First-principles data

## LiCr3O8 (Pnnm, #58), Be-on-Li substitution, substituted fraction x = 1/4
r2SCAN results
remark: not the ground state; doubtful: a label or description may not fit the structure that was computed
average distance from the impurity site to the 6 nearest atoms: 2.015 Å

## magnesium metasilicate (C2/m, #12)
SevenNet-l3i5 (machine-learned potential) results
K_0: 119 GPa
observed: MgSiO3 (pyroxene): bulk modulus = 107 GPa

## In3P2As (P3m1), (11-20) surface, 4.2 Å film
LDA results
conduction band minimum below the vacuum level: 3.87 eV

## Pb6SSe3Te2 (P3m1, #156), neutral Cu interstitial, 48-atom supercell, elemental reference states
r2SCAN results
remark: doubtful
energy of formation: 1.09 eV

## In3Ga2AlP6 (Cm, #8), Pb-on-Ga substitution (site 2 of 2), substituted fraction x = 1/6
r2SCAN results
remark: doubtful
substitution energy E_sub: 1.76 eV

## inverse spinel cadmium orthostannate (Imma, #74), P-on-O substitution (next to 3 Cd and 1 Sn), substituted fraction x = 1/16
PBE results
a-axis lattice constant: 6.559 Å
lattice parameter b: 6.618 Å
c: 9.700 Å
average distance from the impurity site to the 4 nearest atoms: 2.477 Å
relative variation of the volume per atom: 3.386 %

## IrCo (R-3m), (11-20) surface, 8.0 Å film
WC results
remark: not the ground state
density of electronic states g(E) within roughly 0.2 eV on either side of the Fermi level: 1.474 states/eV per atom
near-E_F spin polarization: -15.31 %
maximum spin magnetic moment on a single atom: 1.802 μ_B

## SnSi5Ge6 (Cm), neutral Ge vacancy (site 4 of 6), 36-atom cell
PBEsol results
remark: doubtful
net spin magnetic moment per cell: 0.111 μ_B
maximum spin magnetic moment on a single atom: 0.014 μ_B